Calculated properties

We ran r2SCAN + spin-orbit coupling on orthorhombic black P (remark: The undoped crystal's own electrons and holes change the coefficient by 10 μV/K or more up to 10¹⁹ per cm³ at 300 K, up to 10¹⁹ at 600 K and up to 10²⁰ at 900 K, and the second set's often at heavier doping and lower temperature too. Those values, of which some even have their sign reversed, hang on the gap, and on giving electrons and holes the same relaxation time. r2SCAN can close a real gap. HSE06 gives these bands a gap of 0.41 eV) and found that its undoped Seebeck coefficient α at 300 K (scattering rate ∝ DOS) is -19 μV/K, its undoped Seebeck coefficient α at 600 K (scattering rate ∝ DOS) is 2 μV/K and its undoped Seebeck coefficient α at 900 K (scattering rate ∝ DOS) is 19 μV/K. When Cu3Au-type Ir$_3$Ta is calculated with r2SCAN + spin-orbit coupling (remark: The undoped crystal's own electrons and holes change the coefficient by 10 μV/K or more up to 10²¹ per cm³ at 300 K, up to 10²¹ at 600 K and up to 10²¹ at 900 K, and the second set's often at heavier doping and lower temperature too. Those values, of which some even have their sign reversed, hang on the overlap, and on giving electrons and holes the same relaxation time), the undoped Seebeck coefficient α at 300 K (scattering rate ∝ DOS) is -8 μV/K, the undoped Seebeck coefficient α at 600 K (scattering rate ∝ DOS) is -14 μV/K and the undoped Seebeck coefficient α at 900 K (scattering rate ∝ DOS) is -17 μV/K. We ran HSE06 + spin-orbit coupling on YCu2ScTe4 (P2/m) and found that its undoped Seebeck coefficient α at 300 K (scattering rate ∝ DOS) is 253 μV/K, its undoped Seebeck coefficient α at 600 K (scattering rate ∝ DOS) is 111 μV/K and its undoped Seebeck coefficient α at 900 K (scattering rate ∝ DOS) is 92 μV/K. When the bismuth copper molybdenum oxide BiCuMo$_2$O$_8$ (P1, no. 1) is calculated with HSE06 + spin-orbit coupling, the undoped Seebeck coefficient α at 900 K (scattering rate ∝ DOS) is -581 μV/K. We ran HSE06 + spin-orbit coupling on ordered CdSe$_{0.5}$S$_{0.5}$ (P3m1, no. 156) and found that its undoped Seebeck coefficient α at 900 K (scattering rate ∝ DOS) is -913 μV/K. When MgCd3Te4 (I-42m) is calculated with r2SCAN + spin-orbit coupling, the undoped Seebeck coefficient α at 900 K (scattering rate ∝ DOS) is -793 μV/K. When Se (C222$_1$, no. 20) is calculated with HSE06 + spin-orbit coupling, the undoped Seebeck coefficient α at 900 K (scattering rate ∝ DOS) is -177 μV/K. We ran HSE06 + spin-orbit coupling on In$_2$Te$_5$(I) and found that its undoped Seebeck coefficient α at 600 K (scattering rate ∝ DOS) is -810 μV/K and its undoped Seebeck coefficient α at 900 K (scattering rate ∝ DOS) is -559 μV/K. We ran HSE06 on the thallium terbium telluride TlTbTe$_2$ (R$\bar{3}$m, no. 166) and found that its undoped Seebeck coefficient α at 600 K (scattering rate ∝ DOS) is 758 μV/K and its undoped Seebeck coefficient α at 900 K (scattering rate ∝ DOS) is 501 μV/K. We ran HSE06 + spin-orbit coupling on N$_2$STe$_2$Y$_4$ (C2/m, no. 12) and found that its undoped Seebeck coefficient α at 900 K (scattering rate ∝ DOS) is 350 μV/K. When orthorhombic Ca$_2$Si is calculated with HSE06 + spin-orbit coupling, the undoped Seebeck coefficient α at 600 K (scattering rate ∝ DOS) is -406 μV/K and the undoped Seebeck coefficient α at 900 K (scattering rate ∝ DOS) is -251 μV/K. When 2H delafossite CuInO$_2$ is calculated with HSE06 + spin-orbit coupling, the undoped Seebeck coefficient α at 900 K (scattering rate ∝ DOS) is -912 μV/K.